First-principles data

HSE06 ΔSCF on r²SCAN+rVV10 geometries run on pristine InP(110), surface In atom (bonded to 3 P, and to N of the adsorbate; 0.3 Å below the adsorbate-free surface's top heavy atom) beside intact adsorbed SiMe3(NHSiMe3), adsorbate coverage of 0.68 per nm² (remark: its lab check passed, but had no case like this; its calibration, in a metal, may not carry over) finished: core-level In 3d5/2 binding energy (from the vacuum level of the adsorbate-free surface, calibrated to one measured line) = 449.34 eV
HSE06 ΔSCF on r²SCAN+rVV10 geometries run on Si0.5Ge0.5(100), with OH on each dimer's Si and H on its Ge, on alternate sides of the row, In atom (in C2H6In; bonded to 2 C, and to O of the surface) of the adsorbed product of the step O-H* + InMe3 → O-InMe2* + CH4, coverage 0.82 per nm² (remark: its lab check passed, but had no case like this; one random arrangement of the alloy; its calibration, in a metal, may not carry over; the product may have lower forms) finished: core-level In 3d5/2 binding energy (from the vacuum level of the adsorbate-free surface, calibrated to one measured line) = 449.58 eV
r²SCAN ΔSCF on r²SCAN+rVV10 geometries run on hydroxylated bixbyite In2O3(111), with 3.4 bridging OH per nm², surface In atom (bonded to 5 O, and to N of the adsorbate; 1.1 Å below the adsorbate-free surface's top heavy atom; one of 2 alike) beside the adsorbed product of the step O-H* + Ti(NMe2)4 → O-Ti(NMe2)3* + HNMe2, coverage 0.56 per nm² (remark: its lab check passed, but had no case like this; its calibration, in a metal, may not carry over; the product may have lower forms) finished: core-level In 3d5/2 binding energy (from the vacuum level of the adsorbate-free surface, calibrated to one measured line) = 448.12 eV
r²SCAN ΔSCF on r²SCAN+rVV10 geometries run on hydroxylated monoclinic HfO2(-111), with 2.3 terminal OH and 2.3 bridging OH per nm², In atom (in C2H6In; bonded to 2 C, and to 2 O of the surface) of the adsorbed product of the step O-H* + InMe3 → O-InMe2* + CH4, coverage 0.76 per nm² (remark: its lab check passed, but had no case like this; its calibration, in a metal, may not carry over; the product may have lower forms) finished: core-level In 3d5/2 binding energy (from the vacuum level of the adsorbate-free surface, calibrated to one measured line) = 449.58 eV